| compound | symmetry | theory | electronic DOS in a window of about ±0.2 eV centered on the Fermi energy [states/eV per atom] |
|---|---|---|---|
| Al3CoRhRu | #156 | r2SCAN+rVV10 | 0.218 |